First-principles data

We ran PET-OMat-S (machine-learned potential) on HfV5 (Cmmm) and found that its lowest optical phonon frequency at Γ (imaginary shown as negative) is 85.62 cm^-1.
We ran r2SCAN meta-GGA on monoclinic Ga₃AlN₃Sb (Cm, #8) and found that its mean atomic volume is 14.5 Å³ per atom.
We ran rVV10 on cubic KPN₂ (Fd3̄m, #227) and found that its formation energy is -0.53 eV/atom.
We ran r2SCAN meta-GGA on tetragonal ordered YTiSn₀.₇₅Ge₀.₂₅ (I4mm, #107) (remark: doubtful) and found that its formation energy is -0.69 eV/atom.